DFT results

BEEF-vdW predicts that RhSBr (P3m1) has a B_0 of 27 GPa. PET-OMat-S (machine-learned potential) gives NbVNi4 (Pmmn) a B_0 of 196 GPa. DFT (r2SCAN) predicts that La2Li2HfZrPt4 (C222) has a B_0 of 101 GPa. PET-OMat-S (machine-learned potential) predicts that Rh4Pt (R-3m) has a B_0 of 244 GPa. PET-MAD-S 1.6 (machine-learned potential) gives Pd2Cu3 (I4/mmm) a B_0 of 153 GPa. SevenNet-0 (machine-learned potential) gives Sr5Bi2OS (P4/mmm) a B_0 of 40 GPa. r2SCAN+rVV10 gives TcOF4 (C2/c) a B_0 of 21 GPa. DFT-PBEsol gives Mg5Sn3 (P4/mmm) a B_0 of 46 GPa. DFT-PBEsol predicts that LaPd5Al4 (P4/mmm) has a B_0 of 142 GPa. SevenNet-0 (machine-learned potential) predicts that TaMoIr2Co4 (Amm2) has a B_0 of 227 GPa. DFT (r2SCAN) gives TaTi3O8 (R-3) a B_0 of 261 GPa. DFT-PBEsol predicts that AlBSb2 (R3m) has a B_0 of 68 GPa.